First-principles data

r²SCAN + harmonic transition-state theory predicts that N hopping between interstitial positions in W in Im-3m (under 1 bar each of NH3 and H2, as if the solution stayed dilute and no compound formed) (remark: this method missed its lab check on diffusivities) has a base-10 logarithm of the permeability in atoms per meter per second at 100 °C of -17.1, a base-10 logarithm of the permeability in atoms per meter per second at 400 °C of 1.1 and a base-10 logarithm of the permeability in atoms per meter per second at 800 °C of 9.7.
r²SCAN + harmonic transition-state theory gives O hopping between interstitial positions in Nb in Im-3m (under 1 bar each of H2O and H2, as if the solution stayed dilute and no compound formed) (remark: this method missed its lab check on diffusivities; beyond the dilute limit, so only a formal value) a base-10 logarithm of the permeability in atoms per meter per second at 100 °C of 32.6, a base-10 logarithm of the permeability in atoms per meter per second at 400 °C of 27.1 and a base-10 logarithm of the permeability in atoms per meter per second at 800 °C of 24.8.
PBEsol + harmonic transition-state theory on rescaled r²SCAN geometries and vibrations gives C migration by the interstitial mechanism in V in Im-3m (under 1 bar each of CH4 and H2, as if the solution stayed dilute and no compound formed) (remark: the same calculation in r2SCAN missed its lab check on diffusivities; run without spin, though r2SCAN would give the crystal moments; beyond the dilute limit, so only a formal value) a base-10 logarithm of the permeability in atoms per meter per second at 100 °C of 14.1, a base-10 logarithm of the permeability in atoms per meter per second at 400 °C of 20.2 and a base-10 logarithm of the permeability in atoms per meter per second at 800 °C of 23.3.
PBEsol + harmonic transition-state theory on rescaled r²SCAN geometries and vibrations predicts that H hopping between interstitial positions in Ni<sub>3</sub>Si in Pm-3m (no tunneling, under 1 bar of H2, as if the solution stayed dilute and no compound formed) (remark: not checked against measurements; beyond the dilute limit, so only a formal value) has a base-10 logarithm of the permeability in atoms per meter per second at 100 °C of 5.5 and a base-10 logarithm of the permeability in atoms per meter per second at 400 °C of 11.9.
RPBE + harmonic transition-state theory on rescaled r²SCAN geometries and vibrations predicts that H hopping between interstitial positions in Ir in Fm-3m (no tunneling, under 1 bar of H2, as if the solution stayed dilute and no compound formed) (remark: the same calculation in r2SCAN missed its lab check on activation energies) has a base-10 logarithm of the permeability in atoms per meter per second at 100 °C of -0.8, a base-10 logarithm of the permeability in atoms per meter per second at 400 °C of 8.2 and a base-10 logarithm of the permeability in atoms per meter per second at 800 °C of 12.4.
r²SCAN + harmonic transition-state theory gives N hopping between interstitial positions in AlRu in Pm-3m (under 1 bar each of NH3 and H2, as if the solution stayed dilute and no compound formed) (remark: not checked against measurements) a base-10 logarithm of the permeability in atoms per meter per second at 100 °C of -18.6, a base-10 logarithm of the permeability in atoms per meter per second at 400 °C of 0.3 and a base-10 logarithm of the permeability in atoms per meter per second at 800 °C of 9.3.
RPBE + harmonic transition-state theory on rescaled r²SCAN geometries and vibrations predicts that P hopping between interstitial positions in AlTi in P4/mmm (in the fastest direction, along [001], under 1 bar of P2, as if the solution stayed dilute and no compound formed) (remark: not checked against measurements; run without spin, though r2SCAN would give the crystal moments) has a base-10 logarithm of the permeability in atoms per meter per second at 100 °C of -6.1, a base-10 logarithm of the permeability in atoms per meter per second at 400 °C of 4.7 and a base-10 logarithm of the permeability in atoms per meter per second at 800 °C of 9.8.
PBEsol + harmonic transition-state theory on rescaled r²SCAN geometries and vibrations gives N hopping between interstitial positions in Al<sub>2</sub>Au in Fm-3m (under 1 bar each of NH3 and H2, as if the solution stayed dilute and no compound formed) (remark: not checked against measurements) a base-10 logarithm of the permeability in atoms per meter per second at 100 °C of -10.4, a base-10 logarithm of the permeability in atoms per meter per second at 400 °C of 4.9 and a base-10 logarithm of the permeability in atoms per meter per second at 800 °C of 12.3.
r²SCAN + harmonic transition-state theory gives S hopping between interstitial positions in Mo in Im-3m (under 1 bar each of H2S and H2, as if the solution stayed dilute and no compound formed) (remark: not checked against measurements; the barrier differs much at the rougher settings that chose the path) a base-10 logarithm of the permeability in atoms per meter per second at 100 °C of -40.6, a base-10 logarithm of the permeability in atoms per meter per second at 400 °C of -14.1 and a base-10 logarithm of the permeability in atoms per meter per second at 800 °C of -1.7.
r²SCAN+rVV10 + harmonic transition-state theory on rescaled r²SCAN geometries and vibrations predicts that C hopping between interstitial positions in Ru in P6<sub>3</sub>/mmc (in the fastest direction, along [001], under 1 bar each of CH4 and H2, as if the solution stayed dilute and no compound formed) (remark: the same calculation in r2SCAN missed its lab check on diffusivities) has a base-10 logarithm of the permeability in atoms per meter per second at 100 °C of -26.2, a base-10 logarithm of the permeability in atoms per meter per second at 400 °C of -2.1 and a base-10 logarithm of the permeability in atoms per meter per second at 800 °C of 9.3.
PBEsol + harmonic transition-state theory on rescaled r²SCAN geometries and vibrations gives H hopping between interstitial positions in AlTa<sub>2</sub>C in P6<sub>3</sub>/mmc (no tunneling, in the fastest direction, within the (001) plane, under 1 bar of H2, as if the solution stayed dilute and no compound formed) (remark: not checked against measurements) a base-10 logarithm of the permeability in atoms per meter per second at 100 °C of 9.5, a base-10 logarithm of the permeability in atoms per meter per second at 400 °C of 13.8 and a base-10 logarithm of the permeability in atoms per meter per second at 800 °C of 15.7.
PBEsol + harmonic transition-state theory on rescaled r²SCAN geometries and vibrations gives P migration by the interstitial mechanism in Cu in Fm-3m (under 1 bar of P2, as if the solution stayed dilute and no compound formed) (remark: not checked against measurements) a base-10 logarithm of the permeability in atoms per meter per second at 100 °C of -7.8, a base-10 logarithm of the permeability in atoms per meter per second at 400 °C of 3.8 and a base-10 logarithm of the permeability in atoms per meter per second at 800 °C of 9.2.
PBEsol + harmonic transition-state theory on rescaled r²SCAN geometries and vibrations gives H hopping between interstitial positions in TiB<sub>2</sub> in P6/mmm (no tunneling, in the fastest direction, within the (001) plane, under 1 bar of H2, as if the solution stayed dilute and no compound formed) (remark: not checked against measurements) a base-10 logarithm of the permeability in atoms per meter per second at 100 °C of -6.4, a base-10 logarithm of the permeability in atoms per meter per second at 400 °C of 4.8 and a base-10 logarithm of the permeability in atoms per meter per second at 800 °C of 9.9.
RPBE + harmonic transition-state theory on rescaled r²SCAN geometries and vibrations gives Cl hopping between interstitial positions in AlNi<sub>3</sub> in Pm-3m (under 1 bar each of HCl and H2, as if the solution stayed dilute and no compound formed) (remark: not checked against measurements; run without spin, though r2SCAN would give the crystal moments; the small cell strains the interstitial, raising its energy; the small cell strains the saddle, raising its energy) a base-10 logarithm of the permeability in atoms per meter per second at 100 °C of -64.5, a base-10 logarithm of the permeability in atoms per meter per second at 400 °C of -28.1 and a base-10 logarithm of the permeability in atoms per meter per second at 800 °C of -11.2.
r²SCAN + harmonic transition-state theory predicts that F migration by the interstitial mechanism in HfN in Fm-3m (under 1 bar of F2, as if the solution stayed dilute and no compound formed) (remark: not checked against measurements) has a base-10 logarithm of the permeability in atoms per meter per second at 100 °C of -8.5, a base-10 logarithm of the permeability in atoms per meter per second at 400 °C of 3.3 and a base-10 logarithm of the permeability in atoms per meter per second at 800 °C of 8.8.
RPBE + harmonic transition-state theory on rescaled r²SCAN geometries and vibrations gives H hopping between interstitial positions in WN in Pm-3m (no tunneling, under 1 bar of H2, as if the solution stayed dilute and no compound formed) (remark: not checked against measurements) a base-10 logarithm of the permeability in atoms per meter per second at 100 °C of -6.1, a base-10 logarithm of the permeability in atoms per meter per second at 400 °C of 5.3 and a base-10 logarithm of the permeability in atoms per meter per second at 800 °C of 10.7.
PBEsol + harmonic transition-state theory on rescaled r²SCAN geometries and vibrations gives F hopping between interstitial positions in Pd<sub>2</sub>Si in P-62m (in the fastest direction, along [001], under 1 bar each of HF and H2, as if the solution stayed dilute and no compound formed) (remark: not checked against measurements) a base-10 logarithm of the permeability in atoms per meter per second at 100 °C of -27.5, a base-10 logarithm of the permeability in atoms per meter per second at 400 °C of -7.3 and a base-10 logarithm of the permeability in atoms per meter per second at 800 °C of 2.2.
RPBE + harmonic transition-state theory on rescaled r²SCAN geometries and vibrations predicts that O migration by the interstitial mechanism in CuAl2 in I4/mcm (in the fastest direction, along [001], under 1 bar of O2, as if the solution stayed dilute and no compound formed) (remark: not checked against measurements; beyond the dilute limit, so only a formal value) has a base-10 logarithm of the permeability in atoms per meter per second at 100 °C of 47.3, a base-10 logarithm of the permeability in atoms per meter per second at 400 °C of 34.2 and a base-10 logarithm of the permeability in atoms per meter per second at 800 °C of 28.1.
PBEsol + harmonic transition-state theory on rescaled r²SCAN geometries and vibrations predicts that O hopping between interstitial positions in TiSi in Pnma (in the fastest direction, along [010], under 1 bar of O2, as if the solution stayed dilute and no compound formed) (remark: not checked against measurements; beyond the dilute limit, so only a formal value) has a base-10 logarithm of the permeability in atoms per meter per second at 100 °C of 25.1, a base-10 logarithm of the permeability in atoms per meter per second at 400 °C of 21.7 and a base-10 logarithm of the permeability in atoms per meter per second at 800 °C of 20.2.
RPBE + harmonic transition-state theory on rescaled r²SCAN geometries and vibrations gives F hopping between interstitial positions in Ti in P6<sub>3</sub>/mmc (in the fastest direction, nearly isotropic, under 1 bar each of HF and H2, as if the solution stayed dilute and no compound formed) (remark: not checked against measurements; beyond the dilute limit, so only a formal value) a base-10 logarithm of the permeability in atoms per meter per second at 100 °C of 7.2 and a base-10 logarithm of the permeability in atoms per meter per second at 400 °C of 12.0.
RPBE + harmonic transition-state theory on rescaled r²SCAN geometries and vibrations gives H migration by the interstitial mechanism in TaN in P-6m2 (no tunneling, in the fastest direction, along [001], under 1 bar of H2, as if the solution stayed dilute and no compound formed) (remark: not checked against measurements) a base-10 logarithm of the permeability in atoms per meter per second at 100 °C of -17.2, a base-10 logarithm of the permeability in atoms per meter per second at 400 °C of -0.7 and a base-10 logarithm of the permeability in atoms per meter per second at 800 °C of 6.9.
RPBE + harmonic transition-state theory on rescaled r²SCAN geometries and vibrations gives Cl hopping between interstitial positions in AlSc in Pm-3m (under 1 bar each of HCl and H2, as if the solution stayed dilute and no compound formed) (remark: not checked against measurements) a base-10 logarithm of the permeability in atoms per meter per second at 100 °C of -27.7, a base-10 logarithm of the permeability in atoms per meter per second at 400 °C of -7.5 and a base-10 logarithm of the permeability in atoms per meter per second at 800 °C of 1.9.
RPBE + harmonic transition-state theory on rescaled r²SCAN geometries and vibrations predicts that F hopping between interstitial positions in Ta in Im-3m (under 1 bar of F2, as if the solution stayed dilute and no compound formed) (remark: not checked against measurements; beyond the dilute limit, so only a formal value) has a base-10 logarithm of the permeability in atoms per meter per second at 100 °C of 25.7, a base-10 logarithm of the permeability in atoms per meter per second at 400 °C of 22.3 and a base-10 logarithm of the permeability in atoms per meter per second at 800 °C of 20.7.
PBEsol + harmonic transition-state theory on rescaled RPBE geometries and vibrations predicts that H hopping between interstitial positions in Co in P6<sub>3</sub>/mmc (ferromagnetic, no tunneling, in the fastest direction, nearly isotropic, under 1 bar of H2, as if the solution stayed dilute and no compound formed) (remark: the same calculation in RPBE missed its lab check on activation energies) has a base-10 logarithm of the permeability in atoms per meter per second at 400 °C of 15.6 and a base-10 logarithm of the permeability in atoms per meter per second at 800 °C of 17.0.